First-principles data

We ran r2SCAN on YCo4B in P6/mmm and found that its F_vib(50 K) is 45 meV per atom, its F_vib(100 K) is 43 meV per atom, its F_vib(200 K) is 30 meV per atom, its F_vib(298 K) is 7 meV per atom, its F_vib(600 K) is -103 meV per atom and its F_vib(1000 K) is -307 meV per atom.
We ran r²SCAN+rVV10 on Ac2SiI2 in R-3m and found that its F_vib(50 K) is 17 meV per atom, its F_vib(100 K) is 9 meV per atom, its F_vib(200 K) is -23 meV per atom, its F_vib(298 K) is -66 meV per atom, its F_vib(600 K) is -242 meV per atom and its F_vib(1000 K) is -537 meV per atom.
When CrSnO(BO3) in Pnma is calculated with r²SCAN+U, the F_vib(50 K) is 89 meV per atom, the F_vib(100 K) is 88 meV per atom, the F_vib(200 K) is 81 meV per atom, the F_vib(298 K) is 67 meV per atom, the F_vib(600 K) is -6 meV per atom and the F_vib(1000 K) is -155 meV per atom.
We ran r2SCAN on YIn(PO4)2 in I-4m2 and found that its F_vib(50 K) is 89 meV per atom, its F_vib(100 K) is 88 meV per atom, its F_vib(200 K) is 80 meV per atom, its F_vib(298 K) is 67 meV per atom, its F_vib(600 K) is -7 meV per atom and its F_vib(1000 K) is -156 meV per atom.
When La2Pd2O5 in P42/m is calculated with r2SCAN, the F_vib(50 K) is 56 meV per atom, the F_vib(100 K) is 54 meV per atom, the F_vib(200 K) is 43 meV per atom, the F_vib(298 K) is 24 meV per atom, the F_vib(600 K) is -73 meV per atom and the F_vib(1000 K) is -258 meV per atom.
When CaRuF6 in P312 is calculated with r2SCAN, the F_vib(50 K) is 51 meV per atom, the F_vib(100 K) is 48 meV per atom, the F_vib(200 K) is 34 meV per atom, the F_vib(298 K) is 12 meV per atom, the F_vib(600 K) is -96 meV per atom and the F_vib(1000 K) is -297 meV per atom.
When In3Te4 in R-3m is calculated with r²SCAN+rVV10, the F_vib(50 K) is 15 meV per atom, the F_vib(100 K) is 7 meV per atom, the F_vib(200 K) is -26 meV per atom, the F_vib(298 K) is -70 meV per atom, the F_vib(600 K) is -252 meV per atom and the F_vib(1000 K) is -552 meV per atom.
We ran r2SCAN on Pd2B in Pnnm and found that its F_vib(50 K) is 48 meV per atom, its F_vib(100 K) is 45 meV per atom, its F_vib(200 K) is 29 meV per atom, its F_vib(298 K) is 4 meV per atom, its F_vib(600 K) is -111 meV per atom and its F_vib(1000 K) is -322 meV per atom.
We ran r2SCAN on La6Al2GeS14 in P3 and found that its F_vib(50 K) is 37 meV per atom, its F_vib(100 K) is 34 meV per atom, its F_vib(200 K) is 17 meV per atom, its F_vib(298 K) is -10 meV per atom, its F_vib(600 K) is -134 meV per atom and its F_vib(1000 K) is -357 meV per atom.
When D022 NbPd3 in I4/mmm is calculated with r2SCAN, the F_vib(50 K) is 27 meV per atom, the F_vib(100 K) is 24 meV per atom, the F_vib(200 K) is 4 meV per atom, the F_vib(298 K) is -26 meV per atom, the F_vib(600 K) is -164 meV per atom and the F_vib(1000 K) is -407 meV per atom.
When YScW2N6 in C2/c is calculated with r2SCAN, the F_vib(50 K) is 74 meV per atom, the F_vib(100 K) is 73 meV per atom, the F_vib(200 K) is 63 meV per atom, the F_vib(298 K) is 47 meV per atom, the F_vib(600 K) is -38 meV per atom and the F_vib(1000 K) is -205 meV per atom.
We ran r2SCAN on Ga(SO4)F in C2/c and found that its F_vib(50 K) is 91 meV per atom, its F_vib(100 K) is 90 meV per atom, its F_vib(200 K) is 82 meV per atom, its F_vib(298 K) is 68 meV per atom, its F_vib(600 K) is -6 meV per atom and its F_vib(1000 K) is -156 meV per atom.
When ordered Sr0.25Ca0.75F2 in Pm-3m is calculated with r2SCAN, the F_vib(50 K) is 46 meV per atom, the F_vib(100 K) is 44 meV per atom, the F_vib(200 K) is 33 meV per atom, the F_vib(298 K) is 13 meV per atom, the F_vib(600 K) is -91 meV per atom and the F_vib(1000 K) is -286 meV per atom.
When AgInSnTe4 in I-4 is calculated with r²SCAN+rVV10, the F_vib(50 K) is 17 meV per atom, the F_vib(100 K) is 9 meV per atom, the F_vib(200 K) is -23 meV per atom, the F_vib(298 K) is -66 meV per atom, the F_vib(600 K) is -243 meV per atom and the F_vib(1000 K) is -538 meV per atom.
When NaDyS2 in R-3m is calculated with r2SCAN, the F_vib(50 K) is 33 meV per atom, the F_vib(100 K) is 29 meV per atom, the F_vib(200 K) is 12 meV per atom, the F_vib(298 K) is -16 meV per atom, the F_vib(600 K) is -145 meV per atom and the F_vib(1000 K) is -376 meV per atom.
When Ba3NiIr2O9 in P63/mmc is calculated with r²SCAN+U, the F_vib(50 K) is 52 meV per atom, the F_vib(100 K) is 50 meV per atom, the F_vib(200 K) is 36 meV per atom, the F_vib(298 K) is 14 meV per atom, the F_vib(600 K) is -93 meV per atom and the F_vib(1000 K) is -291 meV per atom.
When Ba2MnNbO6 in I4/mmm is calculated with r²SCAN+U, the F_vib(50 K) is 56 meV per atom, the F_vib(100 K) is 54 meV per atom, the F_vib(200 K) is 43 meV per atom, the F_vib(298 K) is 24 meV per atom, the F_vib(600 K) is -73 meV per atom and the F_vib(1000 K) is -259 meV per atom.
We ran r²SCAN+rVV10 on Ba2Sr2BiSbO in I4mm and found that its F_vib(50 K) is 20 meV per atom, its F_vib(100 K) is 13 meV per atom, its F_vib(200 K) is -16 meV per atom, its F_vib(298 K) is -56 meV per atom, its F_vib(600 K) is -223 meV per atom and its F_vib(1000 K) is -504 meV per atom.
When CuNbTe2 in P21/m is calculated with r2SCAN, the F_vib(50 K) is 25 meV per atom, the F_vib(100 K) is 21 meV per atom, the F_vib(200 K) is -1 meV per atom, the F_vib(298 K) is -35 meV per atom, the F_vib(600 K) is -181 meV per atom and the F_vib(1000 K) is -435 meV per atom.
When ScGeNbO6 in P42nm is calculated with r2SCAN, the F_vib(50 K) is 73 meV per atom, the F_vib(100 K) is 72 meV per atom, the F_vib(200 K) is 65 meV per atom, the F_vib(298 K) is 52 meV per atom, the F_vib(600 K) is -24 meV per atom and the F_vib(1000 K) is -180 meV per atom.
When CaBi2O4 in C2/m is calculated with r2SCAN, the F_vib(50 K) is 49 meV per atom, the F_vib(100 K) is 46 meV per atom, the F_vib(200 K) is 31 meV per atom, the F_vib(298 K) is 8 meV per atom, the F_vib(600 K) is -103 meV per atom and the F_vib(1000 K) is -307 meV per atom.
We ran r²SCAN+rVV10 on CH3CsN2O in P212121 and found that its F_vib(50 K) is 183 meV per atom, its F_vib(100 K) is 180 meV per atom, its F_vib(200 K) is 169 meV per atom, its F_vib(298 K) is 154 meV per atom, its F_vib(600 K) is 83 meV per atom and its F_vib(1000 K) is -51 meV per atom.
We ran r²SCAN+U on SrVO3 in P-1 and found that its F_vib(50 K) is 64 meV per atom, its F_vib(100 K) is 62 meV per atom, its F_vib(200 K) is 51 meV per atom, its F_vib(298 K) is 32 meV per atom, its F_vib(600 K) is -62 meV per atom and its F_vib(1000 K) is -241 meV per atom.
We ran r²SCAN+rVV10 on Ge(BF4)2 in C2 and found that its F_vib(50 K) is 80 meV per atom, its F_vib(100 K) is 77 meV per atom, its F_vib(200 K) is 65 meV per atom, its F_vib(298 K) is 46 meV per atom, its F_vib(600 K) is -46 meV per atom and its F_vib(1000 K) is -221 meV per atom.
We ran r²SCAN+U on Fe3TiSn2(PO4)6 in R3 and found that its F_vib(50 K) is 87 meV per atom, its F_vib(100 K) is 85 meV per atom, its F_vib(200 K) is 76 meV per atom, its F_vib(298 K) is 60 meV per atom, its F_vib(600 K) is -19 meV per atom and its F_vib(1000 K) is -177 meV per atom.
When BaZnAsF in P4/nmm is calculated with r2SCAN, the F_vib(50 K) is 27 meV per atom, the F_vib(100 K) is 22 meV per atom, the F_vib(200 K) is 1 meV per atom, the F_vib(298 K) is -32 meV per atom, the F_vib(600 K) is -176 meV per atom and the F_vib(1000 K) is -426 meV per atom.
We ran r2SCAN on VAs in Cmcm and found that its F_vib(50 K) is 38 meV per atom, its F_vib(100 K) is 36 meV per atom, its F_vib(200 K) is 22 meV per atom, its F_vib(298 K) is -2 meV per atom, its F_vib(600 K) is -117 meV per atom and its F_vib(1000 K) is -329 meV per atom.
When MnFeCoSi in F-43m is calculated with r2SCAN, the F_vib(50 K) is 49 meV per atom, the F_vib(100 K) is 48 meV per atom, the F_vib(200 K) is 39 meV per atom, the F_vib(298 K) is 20 meV per atom, the F_vib(600 K) is -76 meV per atom and the F_vib(1000 K) is -261 meV per atom.
When NaTbO2 in I41/amd is calculated with r2SCAN, the F_vib(50 K) is 51 meV per atom, the F_vib(100 K) is 49 meV per atom, the F_vib(200 K) is 38 meV per atom, the F_vib(298 K) is 18 meV per atom, the F_vib(600 K) is -83 meV per atom and the F_vib(1000 K) is -275 meV per atom.
When NaDyNiWO6 in P21 is calculated with r²SCAN+U, the F_vib(50 K) is 64 meV per atom, the F_vib(100 K) is 63 meV per atom, the F_vib(200 K) is 53 meV per atom, the F_vib(298 K) is 36 meV per atom, the F_vib(600 K) is -53 meV per atom and the F_vib(1000 K) is -227 meV per atom.
When YCu3(OH)6Cl3 in P-3m1 is calculated with r2SCAN, the F_vib(50 K) is 135 meV per atom, the F_vib(100 K) is 133 meV per atom, the F_vib(200 K) is 124 meV per atom, the F_vib(298 K) is 107 meV per atom, the F_vib(600 K) is 27 meV per atom and the F_vib(1000 K) is -128 meV per atom.
When ordered Ba0.5Sr0.5ZnOTe in P3m1 is calculated with r2SCAN, the F_vib(50 K) is 32 meV per atom, the F_vib(100 K) is 27 meV per atom, the F_vib(200 K) is 5 meV per atom, the F_vib(298 K) is -27 meV per atom, the F_vib(600 K) is -167 meV per atom and the F_vib(1000 K) is -413 meV per atom.